{"compound": "Rh3Cu", "space_group": "R-3m", "system": "(11-20) surface, 5.3 Å film", "method": "DFT (PBEsol)", "electronic density of states near the Fermi level (within about 0.2 eV) [states/eV per atom]": 1.890}